Simulation summary

According to r2SCAN on HSE06 geometries, the Ca_Ga-F_N complex in gallium(III) nitride (charge 0, spin 1/2, about C1 symmetry, nucleus: Ga with 4 N at 1.93 to 1.95 Å, 3.12 Å from the atom with the most spin) (remark: this charge is never the stable one; the isotropic part lacks core polarization; in a test radical the isotropic part was over 25% off the all-electron value) has an A_iso(⁶⁹Ga) of 101 MHz and a b(⁶⁹Ga) (axial hf term, A∥ = a + 2b) of 4.27 MHz.